Calculated properties

At the r2SCAN level, 4H-SiC with an a-Zr₀.₆Sm₀.₄O₁.₈ overlayer (remark: a learned potential made the glass) shows an insulator density of 6.095 g/cm³ and an insulator's optical permittivity of 4.276.

At the r2SCAN level, GaN with an a-Zr₀.₆Sn₀.₄O₂ overlayer (remark: a learned potential made the glass) shows an insulator density of 5.477 g/cm³ and an insulator's optical permittivity of 4.143.

At the r2SCAN level, amorphous Tb0.6Si0.4O1.7 on 4H-SiC (remark: a learned potential made the glass) shows an insulator density of 5.755 g/cm³ and an insulator's optical permittivity of 3.105.

At the r2SCAN level, Si with an a-Hf₀.₆Sc₀.₄O₁.₈ overlayer (remark: a learned potential made the glass; this method failed its lab check) shows an insulator density of 7.008 g/cm³ and an insulator's optical permittivity of 4.088.

According to r2SCAN, Ge with an a-P₀.₉Hf₀.₁O₂.₄₅ overlayer (remark: a learned potential made the glass; this method failed its lab check) has an insulator density of 2.386 g/cm³ and an insulator's optical permittivity of 2.108.

According to r2SCAN, GaN with an a-Si₀.₅Y₀.₅O₁.₀₇N₀.₄₆ overlayer (remark: a learned potential made the glass) has an insulator density of 3.996 g/cm³ and an insulator's optical permittivity of 3.573.

At the r2SCAN level, amorphous Be0.6Si0.4O1.4 on GaN (remark: a learned potential made the glass) shows an insulator density of 2.275 g/cm³ and an insulator's optical permittivity of 2.336.

According to r2SCAN, GaN with an a-Ga₂O₃ overlayer (remark: a learned potential made the glass) has an insulator density of 4.987 g/cm³ and an insulator's optical permittivity of 3.396.

At the r2SCAN level, amorphous Al2Hf2O7 on monolayer MoTe2 (remark: a learned potential made the glass; this method failed its lab check) shows an insulator density of 6.537 g/cm³ and an insulator's optical permittivity of 3.517.

According to r2SCAN, amorphous Y1O1.09N0.27 on monolayer WSe2 (remark: a learned potential made the glass; this method failed its lab check) has an insulator density of 4.859 g/cm³ and an insulator's optical permittivity of 4.306.

According to r2SCAN, GaN with an a-Al₀.₆P₀.₄O₁.₉ overlayer (remark: a learned potential made the glass) has an insulator density of 2.284 g/cm³ and an insulator's optical permittivity of 2.168.

At the r2SCAN level, amorphous Ti0.6La0.4O1.8 on GaN (remark: a learned potential made the glass) shows an insulator density of 4.692 g/cm³ and an insulator's optical permittivity of 4.375.